First-principles data

Formula	Space group	Case	Theory	Cell volume per atom [A^3/atom]
TiRuO3	R3c	-3% biaxial strain in the (0001) plane	DFT (PBEsol)	9.7
ZnHg3Cd2Te6	P3m1	P3m1 order with 40% unlike pairs	r2SCAN meta-GGA	34.3
NbSiC2	Pm	+2.4% biaxial strain in the (001) plane	PET-OMAD-S (machine-learned potential)	12.2
WHfSiC	Pmmm	-	r2SCAN meta-GGA	14.4